Computed values

PBE+D3 gives Vac_Sb[0] (site 5 of 6) in GaAl5Sb6 (Pm, No. 6) (24-atom host supercell) (remark: doubtful) a total spin magnetic moment of the cell of 0.000 μ_B and a maximum site-projected spin moment of 0.000 μ_B.
DFT (PBE) predicts that TiIrO4 (Cmmm, No. 65) has a DOS within ~0.4 eV of E_F of 0.370 states/eV per atom.
WC predicts that a 2D sheet of ordered BiSbSe1.75S0.25Te (remark: doubtful) has a CBM depth below vacuum of 4.8 eV.
DFT (PBE) predicts that the (110) surface of PdFe3 (Fm-3m) (6.2 Å film) has a DOS within ~0.2 eV of E_F of 0.977 states/eV per atom, an electron spin polarization in an energy window around E_F of -62.70 % and a maximum site-projected spin moment of 3.026 μ_B.
DFT (PBE) gives TiNbGe2Si2 (C2) (remark: doubtful: it includes the strain energy of another functional's geometry) a heat of formation of -0.4 eV per atom.
DFT (PBEsol) predicts that Mo substituting for Re in hexagonal ReB2 (P63/mmc) (25% Mo) has a DOS within ~0.4 eV of E_F of 0.266 states/eV per atom.
DFT-LDA predicts that a 2D sheet of ordered GaTe0.5Se0.5 (R3m, No. 160) (3 layers thick) (remark: doubtful) has a CBM depth below vacuum of 4.3 eV.
DFT (PBEsol) predicts that Pb_Al (site 2 of 3) in ordered Ga0.4Al0.6P0.8As0.2 (Cm, No. 8) (site fraction 1/9) has a substitution energy E_sub of 2.4 eV.
DFT (PBEsol) gives Pt2CdIn3Zn2 (I4mm, No. 107) a cell volume per atom of 18 A^3/atom.
DFT (PBE) predicts that NbP (I41md, No. 109) has a unit-cell edge length a of 3.342 Å, a c-axis length of 11.45 Å, a density ρ of 6.438 g/cm3, a mean distance to the closest neighbouring atom of 2.542 Å and a shortest interatomic distance of 2.542 Å. In the lab, it shows a = 3.325, c = 11.38 Å (NbP type, room-temperature phase) and a density of 6.54 g/cm³ (β, X-ray).
RPBE gives a 2D sheet of Hf3S2Se2Te2 (remark: doubtful) an electron work function of 4.7 eV.
PBE0@PBE predicts that the (11-20) facet of ordered Zn0.5Hg0.5S0.5Se0.5 (R3m, No. 160) (film thickness 8.1 Å) has a valence band maximum below the vacuum level of 6.7 eV.
DFT (PBEsol) predicts that the (010) facet of ordered GeS0.5Te0.5 (Cm, No. 8) (film thickness 11.9 Å) has a valence band maximum below the vacuum level of 4.8 eV.
r2SCAN meta-GGA gives Mg_Al (site 2 of 2) in LaAlO3 (Cmcm, No. 63) (site fraction 1/6) a unit-cell edge length a of 12.37 Å, a cell length b of 7.040 Å, a c-axis length of 10.23 Å, a mean dopant-site bond length (CN = 4) of 1.931 Å and a change in average atomic volume of 0.482 %.
MACE-MPA-0 (machine-learned potential) gives Ca3Zn3B2N6 (I4mm, No. 107) (remark: doubtful: the cell and its end members may not have kept one structure) a ΔE_mix vs. P4/mmm Ca3BN3 and P4/mmm Zn3BN3 of 31.64 meV per atom.
DFT (PBE) predicts that N_i[0] in TiTaNbC3 (P3m1, No. 156) (24-atom host supercell) has a maximum host-atom displacement of 0.169 Å.